Calculated properties

* actinium aluminum nitride (AcAlN2) (P21/c): r²SCAN density 7.47 g/cm³, energy above competing phases 43 meV/atom, cohesive energy 5.64 eV/atom
* In2TeSe2 (I41md): r²SCAN+rVV10 density 5.05 g/cm³, energy above competing phases 9 meV/atom, cohesive energy 3.22 eV/atom
* Ti8C3N4 (P4332): r²SCAN density 5.06 g/cm³, energy above competing phases -24 meV/atom, cohesive energy 6.85 eV/atom, states at Fermi level 0.30 per eV per atom
* ScNiAs (P63/mmc): r²SCAN density 6.25 g/cm³, energy above competing phases 33 meV/atom, cohesive energy 4.91 eV/atom, states at Fermi level 0.30 per eV per atom
* Cu(NH3)2Br (C2/c): r²SCAN+rVV10 density 2.71 g/cm³, energy above competing phases 21 meV/atom, cohesive energy 3.36 eV/atom
* Y32ON31 (Pm-3m), no spin: r²SCAN density 5.84 g/cm³, cohesive energy 6.44 eV/atom, states at Fermi level 0.059 per eV per atom
* VO2F (P21/c): r²SCAN+U+rVV10 density 3.69 g/cm³, energy above competing phases -1 meV/atom
* NaCaPd6 intermetallic (P4/mmm): r²SCAN density 8.90 g/cm³, energy above competing phases 103 meV/atom, cohesive energy 3.74 eV/atom, states at Fermi level 1.00 per eV per atom
* Cu3GaAl8O15 (P1): r²SCAN density 4.55 g/cm³, energy above competing phases 47 meV/atom, cohesive energy 5.87 eV/atom
* ordered OsAsTe0.5Se0.5 (P21): r²SCAN+rVV10 density 10.75 g/cm³, cohesive energy 5.00 eV/atom
* millerite (NiS), no spin: r²SCAN density 5.54 g/cm³, cohesive energy 4.26 eV/atom, states at Fermi level 0.457 per eV per atom; vs experimental value: NiS (millerite, R3m): density 5.3 g/cm³, cohesive energy 4.12 eV per atom
* cesium aluminum fluoride (CsAlF4) (P4/mbm): r²SCAN+rVV10 density 4.45 g/cm³, energy above competing phases -12 meV/atom, cohesive energy 5.04 eV/atom